Computed values

formula & symmetry & system & method & result \\
\hline
ZnCd$_4$S$_2$Se$_3$ & R3m & +2% biaxial strain in the (0001) plane, other dimensions held & Stillinger-Weber (force field) & strain energy E$_s$ 9.294 meV per atom; average in-plane stress (σ$_{xx}$ + σ$_{yy}$)/2 (tensile > 0) 2.834 GPa \\
Pb$_3$SnSe$_4$ & R-3m & -3% biaxial strain in the (0001) plane & LDA & strain energy E$_s$ 13.38 meV per atom; average in-plane stress (σ$_{xx}$ + σ$_{yy}$)/2 (tensile > 0) -2.637 GPa \\
Ta2O5 & Cmmm & +1.2% shear strain between [100] and [010] & PET-MAD-S 1.6+D3(BJ) (machine-learned potential) & strain energy E$_s$ 0.084 meV per atom; τ$_{shear}$ 0.142 GPa \\
Pb$_4$SeTe$_3$ & P4/mmm & -3% biaxial strain in the (110) plane & r²SCAN+rVV10 & strain energy E$_s$ 28.50 meV per atom; average in-plane stress (σ$_{xx}$ + σ$_{yy}$)/2 (tensile > 0) -4.982 GPa \\
Ca2AgO6I & R3 & +3% uniaxial strain along [1-100] & MACE-MPA-0+D3(BJ) (machine-learned potential) & strain energy E$_s$ 3.267 meV per atom; σ (uniaxial, tension positive) 2.490 GPa \\
Mo$_3$WO$_{12}$ & Cm & +2.4% biaxial strain in the (001) plane & PET-MAD-S 1.6 (machine-learned potential) & strain energy E$_s$ 5.816 meV per atom; average in-plane stress (σ$_{xx}$ + σ$_{yy}$)/2 (tensile > 0) 2.167 GPa \\
CuAlTe$_2$ & I-42d & -0.8% biaxial strain in the (001) plane & PBEsol+D3 & strain energy E$_s$ -0.102 meV per atom; average in-plane stress (σ$_{xx}$ + σ$_{yy}$)/2 (tensile > 0) -0.512 GPa \\
Cs$_2$P$_2$SO$_5$ & Imm2 & +2% biaxial strain in the (001) plane & r2SCAN & strain energy E$_s$ 1.858 meV per atom; average in-plane stress (σ$_{xx}$ + σ$_{yy}$)/2 (tensile > 0) 0.613 GPa \\
AuPt2Zn & I-4m2 & -3% biaxial strain in the (001) plane, other dimensions held & MACE-MPA-0 (machine-learned potential) & strain energy E$_s$ 34.18 meV per atom; average in-plane stress (σ$_{xx}$ + σ$_{yy}$)/2 (tensile > 0) -12.71 GPa \\
Hf$_3$PbO$_8$ & Immm & -2% biaxial strain in the (001) plane & r2SCAN & strain energy E$_s$ 17.87 meV per atom; average in-plane stress (σ$_{xx}$ + σ$_{yy}$)/2 (tensile > 0) -11.56 GPa \\
GeBiTe3 & R-3 & +4.5% uniaxial strain along [1-100] & LDA & strain energy E$_s$ 8.071 meV per atom; σ (uniaxial, tension positive) 1.769 GPa \\
SrV$_2$O$_6$ & C2/m & +2.4% biaxial strain in the (010) plane & PBEsol & strain energy E$_s$ 4.187 meV per atom \\